Calculated properties

Crystal	Space group	experiment	Functional	Calculated VBM–CBM gap [eV]
V3Al	P4/mmm	V3Al (A15, Pm-3n): band gap = 0 eV (a metal, no gap)	r2SCAN+rVV10	0.00